DFT results

* amorphous In-Ga oxide (In:Ga = 1:5), Ga atom (neighbours O at 1.80, 1.93, 2.11 and 2.23 Å; H at 1.56 Å; nearest metal Ga at 2.89 Å; 1.56 Å from the defect) at interstitial H (charge -1; as H on metal; nearest metals Ga at 1.6 Å, Ga at 2.0 Å, Ga at 2.4 Å, In at 3.1 Å and Ga at 3.2 Å): HSE06 ΔSCF on r2SCAN geometries (remark: not checked against measurements; a learned potential made the glass; usually not the lowest form at this charge; without the cell's charged background, about 0.2 eV higher per unit of positive charge) Ga 2p core-level binding energy shift relative to the Ga average in the defect-free film -0.30 eV